| formula | case | method | remark | transition level ε(0/2-) measured down from the CBM [eV] |
|---|---|---|---|---|
| interstitial oxygen in amorphous InGaZnO$_{4}$ | site forming a peroxide in charge state 0, one O bonded to Ga (1.91 Å) and In (2.63 Å), the other to two In (2.17 and 2.24 Å) | HSE06 (relaxed in HSE06) | a learned potential made the glass; not checked against measurements, and a related check on crystals missed; the RPA puts such levels lower in energy; one site in one model; includes a lasting rearrangement of the glass | 1.05 |